First-principles data

## Y4Ga2O (I4/mmm), Y_Ga (q = 0) center, 35-atom supercell, elemental reference states
hybrid DFT (HSE06) results
remark: doubtful: it includes the strain energy of another functional's geometry
defect formation enthalpy ΔH_f: 3.99 eV

## Rb2NaMnH6 (P-3m1), (11-20) slab, film thickness 8.9 Å
hybrid DFT (HSE06) results
calculated electronic band gap: 1.54 eV

## Ag2S (Cmcm)
hybrid DFT (HSE06) results
remark: doubtful: it relaxed to a cell whose proportions differ from the given one's by over 8%
calculated width of the largest electronic gap close to E_F: 1.863 eV
calculated E_LUMO − E_HOMO: 1.863 eV
experiment: Ag2S (P21/c): band gap 1.14 eV

## Sr2CdO3 (P-3m1), (10-10) slab, film thickness 12.3 Å
hybrid DFT (HSE06) results
E_vac − E_CBM: 2.04 eV

## ordered Sr0.75Ca0.25Se (Pm-3m)
DFT (PBEsol) results
ε_s: 12.8

## Y2IrNiAl (Imm2), Pd_Ir center, 25% Pd substitution
DFT (LDA) results
density of states within about 0.4 eV of the Fermi energy: 0.773 states/eV per atom

## ordered GaAs0.625Sb0.375 (Pmm2), As_Ga (q = 0) center (site 1 of 6), 32-atom supercell, elemental reference states
hybrid DFT (HSE06) results
remark: doubtful: it includes the strain energy of another functional's geometry
defect formation enthalpy ΔH_f: 2.21 eV

## CaYRh4Ge4 (Cmmm), Ir_Rh center, 1 in every 12 substituted
hybrid DFT (HSE06) results
substitution energy E_sub: 0.39 eV

## LaIrGeN, (100) film, about 10 Å thick (on the ordered crystal's own axes), with Co for the outermost Ir
hybrid DFT (HSE06) results
remark: doubtful: the cells may be in different spin or electronic states, so their differences needn't come from the stated change
magnetization M: 0.12 μB/atom

## CeNi2Si2 (I4/mmm), (100) slab, film thickness 8.0 Å
DFT (r2SCAN) results
density of states within about 0.2 eV of the Fermi energy: 0.841 states/eV per atom
spin polarization near the Fermi level: 15.03 %
maximum local spin moment: 0.999 μB

## Ca2FeO3Br (P4/nmm), sheet, 1 layer
HSE06+D3(BJ) results
remark: not the ground state; doubtful
calculated electronic band gap: 1.20 eV

## Ta2Mo2Se5Te3 (P3m1), Ta_i (q = 0) center, 36-atom supercell, elemental reference states
r2SCAN+rVV10 results
remark: doubtful: the cells may differ in a second way, such as a distortion that only some of them made, so their differences needn't come from the stated change
defect formation enthalpy ΔH_f: 1.70 eV